DFT results

formula & space group & system & method & result \\
\hline
ZnSc₂O₄ spinel & - & - & HSE06 & electron Fermi-surface complexity factor calculated with the HSE06 hybrid functional 1; effective mass m* of electrons along the axis of smallest mass from the HSE06 hybrid functional 0.46 m0; effective mass m* of electrons along the axis of largest mass from the HSE06 hybrid functional 0.46 m0; HSE06 minimum direct CB1–CB2 splitting near the CBM 0.67 eV; assured HSE06 conduction-band complexity factor 1; assured DOS mass md* for electrons from HSE06 0.45 m0 \\
Ba₁₆Ag₈Sc₇AlO₃₂ & I4/mmm, no. 139 & (001) slab & r2SCAN & surface energy 2.74 J/m^2 \\